formula; space group; system; functional; calculated smallest direct gap [eV]
ordered Ga0.75Al0.25P0.75As0.25; R3m; under biaxial strain of -4.5% in the (11-20) plane; mBJ; 1.812